Calculated properties

With RPA@PBEsol, we obtain for MgTaRh2 (Fm-3m) (remark: doubtful: it includes the strain energy of another functional's geometry) a formation energy of -0.57 eV per atom. Calculations on Pb7Bi2 (P-31m) with HSE06 yield an electronic DOS in a window of about ±0.2 eV centered on the Fermi energy of 0.544 states/eV per atom. With HSE06, we obtain for CaZrP2O8 (C2/m) a formation energy of -3.00 eV per atom. With PBEsol, we obtain for Rb2CaMgSb2 (P-4m2) (+1% strain along [001], no Poisson relaxation) a strain energy Es of 0.315 meV/atom and a σ (uniaxial, tension positive) of 0.304 GPa. Calculations on Sr4CaZn (P4/mmm) (-3.6% biaxial strain in the (001) plane, other dimensions held) with WC yield a calculated VBM–CBM gap of 0.00 eV. With HSE06, we obtain for TaPtSi (Pnma) an electronic DOS in a window of about ±0.4 eV centered on the Fermi energy of 0.395 states/eV per atom. Calculations on CTe2 (Pbcn) with r2SCAN+D3(BJ) yield a calculated direct band gap of 1.044 eV. Calculations on SrLaVO4 (Cmmm) with BLYP (remark: doubtful: it includes the strain energy of another functional's geometry) yield a ΔE vs. I4mm order of 4.616 meV/atom. With optB88-vdW, we obtain for TaF5 (P4/n) (same cell size and shape as VF5) a conduction-band effective mass of 3.47 m₀. Calculations on Rb2NaZnF6 (Fm-3m) with MS0 yield an average volume per atom of 15.1 Å³/atom. Calculations on ScNi2Cd (Fm-3m) (on the lattice of ScPd2Cd) with SevenNet-l3i5 (machine-learned potential) yield an isotropic shear modulus μ (Hill approximation) of 15.82 GPa, a Hill Young's modulus EH of 42.97 GPa, a C11 of 63.43 GPa, a C12 of 44.18 GPa, a C44 of 22.06 GPa and a Voigt-Reuss-Hill Poisson ratio ν_VRH of 0.358. With r2SCAN, we obtain for CaPt2ZnGa (P4/nmm) a C33 of 173.3 GPa, a C44 of 32.55 GPa, a Voigt-Reuss-Hill Poisson ratio ν_VRH of 0.372, a vL (polycrystal) of 3.961 km s⁻¹, a polycrystalline transverse sound velocity of 1.789 km s⁻¹ and a θD^el of 227.6 K. Calculations on BaYRe4P4 (P4/mmm) (under 3 GPa pressure) with r2SCAN yield a cell length a of 4.100 Å, a unit cell dimension c of 10.78 Å, a calculated density of 10.04 g cm⁻³, a mean NN distance of 2.535 Å and an average nearest-neighbor distance at the 4-coordinate Re site of 2.352 Å. Calculations on TiCu2 (Cmcm) with r2SCAN yield an average volume per atom of 13.1 Å³/atom. Calculations on Pt3Ag5 (Cmmm) with HISS yield an electronic DOS in a window of about ±0.2 eV centered on the Fermi energy of 0.323 states/eV per atom. Calculations on PdSiS2Te (C2/m) with HSE06 yield a calculated direct band gap of 2.107 eV. Calculations on CaInBr6 (Fm-3m) with LDA yield a formation energy of -1.31 eV per atom. With PBEsol, we obtain for Sr6AgPt (P3) an average volume per atom of 42.8 Å³/atom. Calculations on PdSe (Fm-3m) with r2SCAN+rVV10 yield a formation energy of -0.27 eV per atom. Calculations on LuNiIn2 (Cmcm) with PBEsol yield an average volume per atom of 19.5 Å³/atom. Calculations on LaMn2SiN (Cmcm) with PBEsol+DMFT yield a calculated VBM–CBM gap of 0.00 eV. With LDA, we obtain for In3B5N5P3 (P3m1) an electronic DOS in a window of about ±0.4 eV centered on the Fermi energy of 0.319 states/eV per atom. With HSE03, we obtain for Ti3Mo5 (P4/mmm) (under biaxial strain of +2.4% in the (110) plane) an electronic DOS in a window of about ±0.2 eV centered on the Fermi energy of 0.927 states/eV per atom and an average of the two in-plane principal stresses (tension taken as positive) of 4.875 GPa. Calculations on HfTiMo2O10 (P-1) (+2.4% uniaxial deformation along [001]) with HSE06 yield a calculated VBM–CBM gap of 3.74 eV. Calculations on InAlPSb (P2221) with PET-MAD-S 1.6 (machine-learned potential) yield a minimum optical phonon frequency ω_min at the Γ point (imaginary modes negative) of 47.75 cm^-1. With r2SCAN, we obtain for LaCu5 (F-43m) (remark: without LO-TO splitting) a highest-frequency Γ mode without LO–TO splitting of 264 cm^-1. Calculations on SnSe (Pm-3m) with r2SCAN (remark: doubtful) yield a ⟨vF⟩ of 6.783 10⁵ m/s. With HSE06, we obtain for Cd4Zn2Se5Te (P3m1) (remark: doubtful: it includes the strain energy of another functional's geometry) a formation energy of -0.72 eV per atom. With r2SCAN+D4, we obtain for C6H8As2O4 (P21/c) a formation energy of -0.31 eV per atom. Calculations on ordered Hf0.25Zr0.75O2 (P1) (under biaxial strain of +1.5% in the (001) plane) with MACE-MPA-0 (machine-learned potential) yield an average volume per atom of 11.9 Å³/atom. With PET-OMat-S (machine-learned potential), we obtain for SrMgAl4 (P6/mmm) a formation energy of -0.14 eV per atom. With MACE-MPA-0 (machine-learned potential), we obtain for Fe3Si2 (R-3m) an average volume per atom of 12.3 Å³/atom.